Simulation summary

Task: estimate the HSE06 result for NaAlW2O8 [P-3m1] (on the lattice of InAlW2O8).
Answer: calculated E$_{gap}$ 6.07 eV